Simulation summary

[r²SCAN] YAu6In2 (C2/m): mean Y Bader volume = 13.7 Å3, mean Au Bader volume = 21.6 Å3, mean In Bader volume = 16.8 Å3